Mo2 N3 Ta1 (P63/mmc); r2SCAN meta-GGA; energy of formation -0.7 eV per atom
Mo3 Ru4 W1 (P-6m2); WC (remark: doubtful: it includes the strain energy of another functional's geometry); energy of formation 0.1 eV per atom
molybdenum diphosphide (C2/m); DFT (PBEsol); energy of formation -0.6 eV per atom
Cl5 Cs3 Na2 (P4/mmm); DFT (PBE); energy of formation -1.8 eV per atom